Computed values

4H-silicon carbide (P63mc, hexagonal), In dopant on a Si site, 4H polytype, Si(h) site, q = -1, no phonon-carrier scattering, defect concentration 1×10²⁰ cm⁻³, directionally averaged by PBEsol (partly with r2SCAN force constants) + T-matrix and Boltzmann transport (remark: the same calculation in r2SCAN missed its lab check on dopants that give free carriers; the defect's scattering is probably a little low; from a small supercell, whose images affect the defect strongly) → lattice thermal conductivity at 300 K with a boundary scattering length of 20 nm 25.2 W/mK, lattice thermal conductivity at 300 K with a boundary scattering length of 100 nm 53.5 W/mK, lattice thermal conductivity at 300 K with a boundary scattering length of 1000 nm 85.5 W/mK